ZrTaC2 (R-3m); r²SCAN; spin polarisation of the current, negative for the minority spin 0.00 %; lowest plasma frequency of any direction 6.06 eV; highest plasma frequency of any direction 6.60 eV; resistivity times mean free path 10.6 10⁻¹⁶ Ω m²; resistivity times mean free path, along the best axis 9.6 10⁻¹⁶ Ω m²; resistivity times mean free path, along the worst axis 11.1 10⁻¹⁶ Ω m²
MgBeBN (No. 164); r²SCAN; bulk modulus 174 GPa
GeOF₂ (No. 15); HSE06; highest vibration at Γ, without the longitudinal shift, in HSE06 972 cm⁻¹; strength of the strongest infrared line in HSE06 514 km/mol per formula unit; strength per volume of all the infrared lines in HSE06 43.64 km/mol per Å³; share of the strongest infrared line in the strength of all, in HSE06 27 %
scandium carbodiimide(011̄2) surface (No. 167); r²SCAN; ionization potential 6.62 eV